Sr2GeO4 (strontium orthogermanate) (Pna2_1); DFT (r2SCAN); vibrational free energy (50 K) 58 meV/atom; vibrational free energy (100 K) 56 meV/atom; vibrational free energy (200 K) 43 meV/atom; vibrational free energy (298 K) 22 meV/atom; vibrational free energy (600 K) -80 meV/atom; vibrational free energy (1000 K) -270 meV/atom
PtSiS (Pca2_1); DFT (r2SCAN); vibrational free energy (50 K) 51 meV/atom; vibrational free energy (100 K) 49 meV/atom; vibrational free energy (200 K) 38 meV/atom; vibrational free energy (298 K) 19 meV/atom; vibrational free energy (600 K) -81 meV/atom; vibrational free energy (1000 K) -271 meV/atom
Mg9Si5 (P6_3/m); DFT (r2SCAN); vibrational free energy (50 K) 40 meV/atom; vibrational free energy (100 K) 38 meV/atom; vibrational free energy (200 K) 25 meV/atom; vibrational free energy (298 K) 2 meV/atom; vibrational free energy (600 K) -110 meV/atom; vibrational free energy (1000 K) -317 meV/atom
PdAuTeO6 (C2/c); DFT (r2SCAN); vibrational free energy (50 K) 68 meV/atom; vibrational free energy (100 K) 66 meV/atom; vibrational free energy (200 K) 57 meV/atom; vibrational free energy (298 K) 41 meV/atom; vibrational free energy (600 K) -45 meV/atom; vibrational free energy (1000 K) -214 meV/atom
Ba2Mg3H10 (C2/m); DFT (r2SCAN); vibrational free energy (50 K) 123 meV/atom; vibrational free energy (100 K) 121 meV/atom; vibrational free energy (200 K) 114 meV/atom; vibrational free energy (298 K) 103 meV/atom; vibrational free energy (600 K) 42 meV/atom; vibrational free energy (1000 K) -84 meV/atom
half-Heusler ThPtSn; DFT (r2SCAN); vibrational free energy (50 K) 18 meV/atom; vibrational free energy (100 K) 11 meV/atom; vibrational free energy (200 K) -17 meV/atom; vibrational free energy (298 K) -57 meV/atom; vibrational free energy (600 K) -224 meV/atom; vibrational free energy (1000 K) -506 meV/atom
Hf2TiS6 (C2/m); r2SCAN+rVV10; vibrational free energy (50 K) 40 meV/atom; vibrational free energy (100 K) 37 meV/atom; vibrational free energy (200 K) 22 meV/atom; vibrational free energy (298 K) -3 meV/atom; vibrational free energy (600 K) -122 meV/atom; vibrational free energy (1000 K) -337 meV/atom
β-magnesium chloride; r2SCAN+rVV10; vibrational free energy (50 K) 38 meV/atom; vibrational free energy (100 K) 35 meV/atom; vibrational free energy (200 K) 20 meV/atom; vibrational free energy (298 K) -5 meV/atom; vibrational free energy (600 K) -124 meV/atom; vibrational free energy (1000 K) -340 meV/atom
TiW (Amm2); DFT (r2SCAN); vibrational free energy (50 K) 32 meV/atom; vibrational free energy (100 K) 29 meV/atom; vibrational free energy (200 K) 12 meV/atom; vibrational free energy (298 K) -16 meV/atom; vibrational free energy (600 K) -144 meV/atom; vibrational free energy (1000 K) -374 meV/atom
MgRuF6 (R-3); DFT (r2SCAN); vibrational free energy (50 K) 57 meV/atom; vibrational free energy (100 K) 56 meV/atom; vibrational free energy (200 K) 45 meV/atom; vibrational free energy (298 K) 26 meV/atom; vibrational free energy (600 K) -69 meV/atom; vibrational free energy (1000 K) -253 meV/atom
Ca2VO4Cl (Pbcm); DFT (r2SCAN); vibrational free energy (50 K) 62 meV/atom; vibrational free energy (100 K) 60 meV/atom; vibrational free energy (200 K) 49 meV/atom; vibrational free energy (298 K) 29 meV/atom; vibrational free energy (600 K) -67 meV/atom; vibrational free energy (1000 K) -251 meV/atom
ZnBeSe2 (P-4m2); DFT (r2SCAN); vibrational free energy (50 K) 43 meV/atom; vibrational free energy (100 K) 39 meV/atom; vibrational free energy (200 K) 24 meV/atom; vibrational free energy (298 K) -1 meV/atom; vibrational free energy (600 K) -119 meV/atom; vibrational free energy (1000 K) -333 meV/atom
K2CuCl3 (Pnma); r2SCAN+rVV10; vibrational free energy (50 K) 24 meV/atom; vibrational free energy (100 K) 18 meV/atom; vibrational free energy (200 K) -6 meV/atom; vibrational free energy (298 K) -41 meV/atom; vibrational free energy (600 K) -193 meV/atom; vibrational free energy (1000 K) -454 meV/atom
Nb21S8 (I4/m); DFT (r2SCAN); vibrational free energy (50 K) 39 meV/atom; vibrational free energy (100 K) 37 meV/atom; vibrational free energy (200 K) 22 meV/atom; vibrational free energy (298 K) -2 meV/atom; vibrational free energy (600 K) -119 meV/atom; vibrational free energy (1000 K) -332 meV/atom
ilmenite-type sodium manganese trichloride; r2SCAN+U; vibrational free energy (50 K) 28 meV/atom; vibrational free energy (100 K) 24 meV/atom; vibrational free energy (200 K) 3 meV/atom; vibrational free energy (298 K) -29 meV/atom; vibrational free energy (600 K) -170 meV/atom; vibrational free energy (1000 K) -416 meV/atom
Na2Cu2ZrS4 (C2/m); DFT (r2SCAN); vibrational free energy (50 K) 33 meV/atom; vibrational free energy (100 K) 29 meV/atom; vibrational free energy (200 K) 11 meV/atom; vibrational free energy (298 K) -18 meV/atom; vibrational free energy (600 K) -149 meV/atom; vibrational free energy (1000 K) -381 meV/atom